{"compound": "ordered Hf0.5Zr0.5O2", "space_group": "#7", "system": "complex of an O monovacancy and a Si-on-Hf substitution, polar orthorhombic phase, Hf and Zr in alternate (001) planes, charge 0, on the O site with 2 Hf at 2.04 to 2.13 Å and 1 Zr at 2.17 Å, atom: Hf with 6 O at 2.01 to 2.26 Å and 1 Si at 2.92 Å, 2.2 Å from the defect", "method": "r2SCAN ΔSCF", "remark": "such values missed their lab check, which had only other elements; the frozen core may make Hf's shifts 10 to 20% too large", "Hf 4f binding energy shift with respect to the pristine bulk [eV]": 0.00, "initial-state Hf 4f binding-energy shift with respect to the pristine crystal [eV]": 0.15, "final-state term of the Hf 4f CLS (referenced to the defect-free bulk) [eV]": -0.15}